| crystal | space group | method | result |
|---|---|---|---|
| potassium manganese protactinium oxide (KMnPaO₅) | C2/c | r²SCAN+U shifted to the HSE06 gap | index of refraction at 589 nm for light polarized 22° from the c-axis 2.11; refractive index along the b axis at 589 nm 2.29; n(589 nm) at 47° from the a axis 2.36 |
| Pu₂BrCl₈ | P1̄ | r²SCAN+rVV10 shifted to the HSE06 gap | index of refraction at 589 nm for light polarized 45° from the c-axis 1.98; index of refraction at 589 nm for light polarized 53° from the c-axis 2.19; principal refractive index at 589 nm (46° from b) 2.87 |
| CaFeV(P₂O₇)₂ | P1 | r²SCAN+U shifted to the HSE06 gap | principal refractive index at 589 nm approximately along b* 1.69; index of refraction at 589 nm for light polarized 23° from the c-axis 1.71; n(589 nm) at 22° from the a axis 1.74 |
| scandium selenide (Sc₂Se₃) | P1̄ | r²SCAN shifted to the HSE06 gap | index of refraction at 589 nm for light polarized 21° from the c-axis 3.18; n(589 nm) at 25° from the a axis 3.23; principal refractive index at 589 nm (14° from b) 3.24 |
| NbN₂F₅ | Imm2 | r²SCAN+rVV10 shifted to the HSE06 gap | refractive index at 589 nm for light polarized along a 1.61; refractive index along the b axis at 589 nm 1.54; n (E ∥ c, λ = 589 nm) 1.44 |
| sodium manganese chloride (Na₃MnCl₆) | P2₁/c | r²SCAN+U shifted to the HSE06 gap | refractive index along the b axis at 589 nm 1.67; n(589 nm) at 46° from the a axis 1.87; index of refraction at 589 nm for light polarized 14° from the c-axis 1.98 |
| CsLiTiO3 | Cmcm | r²SCAN shifted to the HSE06 gap | refractive index at 589 nm for light polarized along a 1.77; refractive index along the b axis at 589 nm 1.86; n (E ∥ c, λ = 589 nm) 1.83 |
| potassium neodymium yttrium selenide (K₃NdY₂Se₆) | C2/m | r²SCAN+rVV10 shifted to the HSE06 gap | refractive index at 589 nm normal to the ab plane 2.30; refractive index along the b axis at 589 nm 2.47; refractive index at 589 nm for light polarized along a 2.47 |
| BiReO₄(OH)₂ | P1 | r²SCAN shifted to the HSE06 gap | refractive index n for 589 nm light polarised nearly normal to the b–c plane 2.21; principal refractive index at 589 nm (31° from b) 2.38; index of refraction at 589 nm for light polarized 58° from the c-axis 2.49 |
| MnSb₂O₆ | P3̄1m | r²SCAN+U shifted to the HSE06 gap | n(E ⊥ c) at 589 nm 1.98; n (E ∥ c, λ = 589 nm) 1.91 |
| copper vanadium oxide (CuV₂O₆) | C2/c | r²SCAN shifted to the HSE06 gap | refractive index approximately perpendicular to (001) at a wavelength of 589 nm 2.04; refractive index along the b axis at 589 nm 2.22; n(589 nm) at 5° from the a axis 2.24 |
| ordered CuI₀.₅Br₀.₂₅Cl₀.₂₅ | I4̄2m | r²SCAN shifted to the HSE06 gap | n(E ⊥ c) at 589 nm 2.32; n (E ∥ c, λ = 589 nm) 2.31 |